* Ca2Pd3Al4Ge (P-4m2), Y substituting for Ca, 1 in 8: PET-MAD-S 1.6 (machine-learned potential) ΔE_sub -0.5 eV
* MgLaIrGe2 (100) (I-4m2, #119), 12.5 Å thick layer: rev-vdW-DF2 near-Fermi-level density of states (DOS, window half-width ≈ 0.2 eV) 0.513 states/eV per atom
* ZnAl5S8 (I-4m2, #119), neutral antisite zinc on the sulfur sublattice (ZnS) (next to 3 Al and 1 Zn), 28-atom supercell: vdW-DF2 near-Fermi-level density of states (DOS, window half-width ≈ 0.4 eV) 0.182 states/eV per atom
* SnO2 (001) (Pnma, #62), 11.3 Å thick layer: TASK calculated E_g^dir 3.038 eV [experiment: bulk SnO2 (P42/mnm): band gap 3.6 eV (0 K)]
* OsO2Cl2 (I4/mmm, #139), two-dimensional (2D) nanosheet, 1-layer-thick film: r2SCAN+D3(BJ)-ATM E_vac − E_F 7.0 eV
* Co (0001) (P6/mmm, #191), 3.2 Å thick layer: PET-OMat-S (machine-learned potential) surface energy per unit area 2.3 J/m2 [experiment: Co (phase not stated): mean surface energy 2.282 J/m² (high temperature, printed temperature unit doubtful)]
* TaVMo6 (P4/mmm), neutral V-on-Mo antisite (site 2 of 3), 32-atom cell: BEEF-vdW near-Fermi-level density of states (DOS, window half-width ≈ 0.4 eV) 0.575 states/eV per atom
* BaAuZnIn (R3m, #160), neutral antisite zinc on the gold sublattice (ZnAu), 32-atom host supercell, chemical potentials taken from the elemental phases: DFT (r2SCAN) defect formation enthalpy ΔH_f 0.9 eV
* Mn3N2, film with its surfaces parallel to the (101) planes, ≈11 Å thick, Mn → Cd substitution at the outermost Mn sites: DFT (PBEsol) (remark: doubtful) magnetic moment per atom 1.1 μ_B/atom
* Ag13In2 (P-1), (110) surface, 7.8 Å film: DFT (PBEsol) (remark: doubtful) near-Fermi-level density of states (DOS, window half-width ≈ 0.2 eV) 0.386 states/eV per atom
* Sr2Ti2As2OF2 (I4/mmm, #139): PBEsol+DMFT largest persistent d-electron local moment in the paramagnet 0.287 Bohr magnetons, maximum equal-time d-shell moment 1.487 Bohr magnetons
* WZnAl2 (I-4m2, #119), molybdenum substitutional on tungsten (MoW), 1-in-9 replacement: vdW-DF3-opt1 near-Fermi-level density of states (DOS, window half-width ≈ 0.4 eV) 0.177 states/eV per atom
* BaSr4Ca8 (110) (C2/m, #12), 5.2 Å thick layer: DFT (r2SCAN) E_vac − E_F 2.6 eV
* Zr4Ag4Si5Ge3 (I-42m, #121): DFT (PBEsol) near-Fermi-level density of states (DOS, window half-width ≈ 0.4 eV) 0.388 states/eV per atom, formation energy referenced to the P4/nmm phases of ZrAgGe2 and ZrAgSi2 9.945 meV per atom
* Sr2MgAu3Al4 (C222), Pb substituting for Al (site 1 of 3), 1 in 12: hybrid DFT (HSE06) near-Fermi-level density of states (DOS, window half-width ≈ 0.4 eV) 0.402 states/eV per atom
* L21 TiCu2Al, zirconium substitutional on titanium (ZrTi), 1-in-8 replacement: WC near-Fermi-level density of states (DOS, window half-width ≈ 0.4 eV) 0.449 states/eV per atom
* Ba2TaO4 (001) (I4/mmm, #139), 13.3 Å thick layer: MGGAC E_vac − E_F 2.8 eV
* In2GaBAs4 (Pm), N substituting for As (site 7 of 8), 1 in 16: DFT (PBEsol) ΔE_sub 0.9 eV
* Zn4Al (R-3m), (10-11) surface, 9.6 Å film: HSEsol (remark: doubtful: it includes the strain energy of another functional's geometry) surface energy per unit area 0.9 J/m2
* Pt4Sn (I4/m), (100) surface, 9.4 Å film: vdW-DF2 E_vac − E_F 5.1 eV
* Y3PdCu2 (P4/mmm, #123): DFT (PBEsol) mean atomic volume 20 Å^3/atom
* Mg5ZnGa4 (110) (P4/mmm, #123), 9.3 Å thick layer: DFT-LDA near-Fermi-level density of states (DOS, window half-width ≈ 0.2 eV) 0.418 states/eV per atom
* La3Ga4 (Immm, #71): BLYP mean atomic volume 28 Å^3/atom
* PtAg2, film with its surfaces parallel to the (10-11) planes, around 11 Å thick, {511} surface in the parent cubic setting, substitutional Pd on the outermost Ag sites: DFT-LDA near-Fermi-level density of states (DOS, window half-width ≈ 0.2 eV) 0.555 states/eV per atom
* CaRu2CP (Cmcm), (100) surface, 5.7 Å film: DFT (r2SCAN) E_vac − E_F 4.0 eV
* Ag2ClBr (I-42d), (110) surface, 10.6 Å film: DFT (r2SCAN) calculated E_g^dir 1.946 eV
* V5Mo4 (I4/mmm, #139): DFT (PBEsol) (remark: without LO-TO splitting) highest Γ-point phonon frequency 289 1/cm
* WMn2Si (110) (Fm-3m, #225), 6.1 Å thick layer: PBEsol+DMFT largest persistent d-electron local moment in the paramagnet 0.954 Bohr magnetons, maximum equal-time d-shell moment 2.166 Bohr magnetons, ratio of the quasiparticle effective mass to the band mass 1.808
* Sr2Ni4MgZn5 (Cmmm): BLYP mean atomic volume 19 Å^3/atom
* 2H-SnS2, nickel substitutional on tin (NiSn), 1-in-9 replacement: r2SCAN+rVV10 a-axis lattice constant 3.622 Å, unit-cell parameter c 5.960 Å, average bond length at the dopant site (6 nearest neighbors) 2.325 Å, ΔV_atom/V_atom -2.171 %
* ZrMnZn3Cu (R3m, #160): hybrid DFT (HSE06) magnetic moment per atom 0.3 μ_B/atom
* SrAgIn2Sn (I4mm), (100) surface, 6.9 Å film: hybrid DFT (HSE06) (remark: doubtful: it includes the strain energy of another functional's geometry) surface energy per unit area 0.6 J/m2